Simulation summary

Compound; Space group; Method; Remark; Calculated band gap [eV]; expt.
Bi₂CoO₆; Pnnm; HSE06; -; 0.00; -
RbVSe2; Fddd; HSE06; -; 1.87; -
RaGa(BO₃)F₂; P6₃/m; HSE06; -; 6.86; -
skutterudite SrPt₄Ge₁₂; -; r²SCAN; -; 0.00; band gap = 0 eV (filled skutterudite, a metal, no gap)
Na4CrO5; I4; HSE06; -; 2.58; -
BaTe₃; Pmma; HSE06; -; 0.00; -
NaIBr₄; C2/c; HSE06; -; 2.73; -
Rb₂CdCl₂F₂; I4/mmm; r2SCAN+rVV10; -; 4.46; -
CrGeWO6; P42nm; HSE06; -; 2.05; -
Ag2PdAlF6; P-1; r²SCAN; -; 1.37; -
Mn₃Sb₂O₄I₄; Cmce; HSE06; -; 2.93; -
CoFeCrO₄; Imma; HSE06; -; 2.67; -
TaNbO₄; Cmmm; r²SCAN; -; 0.00; -
HgZn₂Te₃; Cc; HSE06; -; 1.44; -
Tl₂CdUS₄; P2/m; HSE06; -; 2.05; -
NiRh₃Zn₄; P4/mmm; r²SCAN; -; 0.00; -
BiSc(PO4)2; P-3m1; HSE06; -; 5.17; -
C₁₃H₁₀N₂O₂; P-1; HSE06; -; 3.98; -
PrCu₂In; Fm-3m; r²SCAN; 4f levels left out; 0.00; -
C₇H₅O₂Cl; P2₁; HSE06; -; 3.45; -
LiCoF₆; P-1; HSE06; -; 2.79; -
AgMg₂F₅; Cmcm; r²SCAN; -; 2.78; -
P₄S₁₀; P-1; HSE06; -; 3.35; -
RbGeF5; P4/mmm; HSE06; -; 7.69; -
YScO₂; R-3m; HSE06; -; 0.00; -
BaBeTiO₄; Cm; HSE06; -; 5.83; -
NbCr₂P; Cmcm; r²SCAN; -; 0.00; -
K2LiIrF6; Fm-3m; HSE06; -; 4.60; -
US₂O₉; P-1; HSE06; -; 4.65; -
Li₂BeBr₄; I-42m; HSE06; -; 6.40; -
PdAgAuIn; I-4m2; r²SCAN; -; 0.00; -
K3Sc2PaS6; C2/m; r²SCAN; -; 0.00; -